In experiments on GaS (P63/mmc), the ionisation energy is 6.5 eV. We ran r2SCAN+rVV10 on the (0001) facet of rhombohedral GaS (#166) (S termination above Ga, from the bulk band edges) and found that its IP is 5.75 eV. When the (110) facet of tetragonal O₄VY (#141) (2 O termination above YV) is calculated with r²SCAN, the energy of filled surface states above the top of the valence band is 0.33 eV and the isotropic surface stress f (tensile positive) is 1.7 N/m. We ran r²SCAN on the (101) facet of tetragonal Nb₃P (#82) (a half layer of Nb termination above P) and found that its vacuum work function is 3.78 eV. We ran r2SCAN with HSE06 band edges on a scandium-on-indium antisite defect (Sc_In) in trigonal Ag₂InO₄Sc (#164) (reservoirs: phases into which the host would decompose) and found that its E_form at the VBM (q = 0) is 0.15 eV. When a substitutional yttrium impurity at the strontium site (Y_Sr) in monoclinic O₁₇P₆Sr₂ (#4) (Wyckoff 2a (0.19, 0, 0.38), at the chemical potential limit that most favors the defect) is calculated with r2SCAN with HSE06 band edges, the formation energy (EF = Eg/2) is 1.12 eV. We ran r2SCAN with HSE06 band edges on interstitial oxygen (Oᵢ) in β-Ga₂O₃ (#12) (remark: further charges may be stable) and found that its emission linewidth at 300 K for electron capture by the +1 charge state is 0.78 eV. We ran r2SCAN+rVV10 on the (001) surface of PdSiSe3 (C2/m) (ending in Se over Si) and found that its surface formation energy is 0.16 J m-2. We ran r2SCAN with HSE06 band edges on interstitial oxygen (Oᵢ) in palmierite-type Ba₃O₈P₂ (growth conditions giving the lowest defect formation energy) and found that its E_form at the VBM (q = +2) is 1.41 eV, its E_form at the VBM (q = +1) is 1.73 eV, its E_form at the VBM (q = 0) is 2.84 eV, its E_form at the VBM (q = -1) is 6.08 eV and its E_form at the VBM (q = -2) is 9.95 eV. We ran r2SCAN with HSE06 band edges on N on O's site in ZnTi(BO3)2 (P21/c) (site 4e at 0.48 0.54 0.76, in the growth that favours it most) and found that its formation energy (EF = Eg/2) is 2.67 eV. We ran r²SCAN on the (10-11) surface of GaAl(BO3)2 (R-3) (ending in half a plane of Ga over O) and found that its theoretical surface band gap is 3.95 eV. When an oxygen vacancy neighboring a substitutional zinc impurity at the indium site (V_O–Zn_In) in bixbyite In₂O₃ (#206) is calculated with r²SCAN, the association energy (positive = bound) for (Zn_In–V_O)⁺ formed from Zn_In⁻ + V_O²⁺ is 1.37 eV. We ran r²SCAN on orthorhombic MnO₈TaV₂ (#65) and found that its theoretical direct gap Eg^dir is 0.17 eV and its theoretical fundamental gap including spin–orbit effects is 0.08 eV. We ran r²SCAN on the (102) surface of CuPN2 (I-42d) (ending in N over Cu2P2N2, from the bulk band edges) and found that its IP is 5.56 eV. We ran r²SCAN on the (110) facet of monoclinic CdCu₂S₃SiTe (#8) (a half layer of Cd termination above Te and, on the other side, a half layer of Cd termination above S) and found that its average surface energy of the two slab faces is 0.43 J m-2 and its average isotropic surface stress (positive = tensile) is 0.5 N/m. We ran r²SCAN on the (110) facet of cubic AuH₃Ti₃ (#223) (a half layer of Au termination above TiH) and found that its surface formation energy is 2.06 J m-2. When a dilute Si solute in cubic B₆Ga₃Ni₂₀ (#225) is calculated with r²SCAN (remark: it replaces Ga), the dissolution enthalpy under solute-saturated conditions is 0.20 eV and the ΔV is -1.8 Å³ per solute atom. When a dilute Rh solute in orthorhombic CrNiP (#62) is calculated with r²SCAN (remark: it replaces Cr), the dissolution enthalpy under solute-saturated conditions is 0.24 eV and the ΔV is -0.5 Å³ per solute atom. When the (010) facet of orthorhombic BaCuSe₃Y (#63) (a half layer of Ba termination above a half layer of Ba and 2 Se) is calculated with r2SCAN+rVV10, the surface relaxation Δz of the outer Ba atoms (relative to the slab center, outward positive) is -0.47 angstrom. When diffusion of interstitial copper in bulk 2H-S₂W (q=+1) is calculated with CCSD(T) embedded in RPA+ (remark: The program warned of gap_may_close; The program warned of embedding_orbital_count_uncertain and gap_may_close; this method missed its lab check), the activation energy for migration in the (0 0 1) plane is 0.49 eV. We ran DD-RSH-CAM on an oxygen vacancy (V_O) in rhombohedral Bi₆O₁₂Te (#148) (at (0.04, 0.2, 0.39), Wyckoff 18f) (remark: further charges may be stable) and found that its (2+/0) level relative to the valence band maximum is 2.42 eV and its (2+/0) level's depth below the conduction band minimum is 1.72 eV. We ran r²SCAN on a neutral S vacancy in Cd4ZnS5 (R3m) (site 3a at 0 0 0.84, S-rich) and found that its formation energy without structural relaxation is 3.81 eV and its change in net magnetisation is 0.0 μ_B. We ran r2SCAN with HSE06 band edges on Cr on Sr's site in Ba2SrO3 (Immm) and found that its unpaired-spin count for q = +4 is 0.00, its unpaired-spin count for q = +3 is 1, its unpaired-spin count for q = +2 is 2, its unpaired-spin count for q = +1 is 3, its unpaired-spin count for q = 0 is 4 and its unpaired-spin count for q = -1 is 5. When a substitutional molybdenum impurity at the vanadium site (Mo_V) in monoclinic O₉Se₂V₂ (#14) (4e Wyckoff site, (x, y, z) = (0.04, 0.17, 0.43)) is calculated with r2SCAN+rVV10 with HSE06 band edges, the unpaired-spin count for q = +1 is 0.00 and the unpaired-spin count for q = 0 is 1. When a random alloy of CaZn₂.₅Ni₂.₅ (#191) is calculated with r²SCAN, the ΔHf is -0.24 eV per atom. We ran r²SCAN on the (110) facet of orthorhombic Au₅V (#65) (a half layer of Au termination above Au and Au and, on the other side, a half layer of Au termination above Au and V) and found that its average surface energy of the two slab faces is 1.16 J m-2 and its average isotropic surface stress (positive = tensile) is 1.5 N/m. We ran r2SCAN with HSE06 band edges on a calcium-on-molybdenum antisite defect (Ca_Mo) in scheelite-type CaMoO₄ (#88) (growth conditions giving the lowest defect formation energy) and found that its E_form at the VBM (q = -2) is 10.13 eV, its E_form at the VBM (q = -3) is 13.32 eV and its E_form at the VBM (q = -4) is 16.20 eV. When a random alloy of MnₓHf₁₋ₓCoGe (x = 0.25) (#62) is calculated with r²SCAN, the average volume per atom is 14.8 A^3/atom. When the (001) surface of BaRh2Si9 (C2/c) (ending in Si over 2 Si) is calculated with r²SCAN, the surface relaxation Δz of the outer Si atoms (relative to the slab center, outward positive) is -0.23 angstrom. When rhombohedral Ge₃Te₄ (#166) is calculated with r2SCAN+rVV10, the theoretical bandgap in the monolayer limit is 0.00 eV. We ran r2SCAN+U on the (001) facet of triclinic CaNiO₈P₂Sr (#2) (Ni termination above O) and found that its depth of empty surface states below the conduction band minimum is 0.28 eV and its isotropic surface stress f (tensile positive) is 1.5 N/m. We ran r2SCAN+rVV10 on the (001) facet of monoclinic Al₂Te₅ (#12) (a half layer of Te termination above Te and AlTe) and found that its surface formation energy is 0.25 J m-2. We ran r²SCAN on the (110) facet of chalcopyrite MgP₂Sn (MgP2Sn termination above MgP2Sn, from the bulk band edges) and found that its IP is 5.61 eV.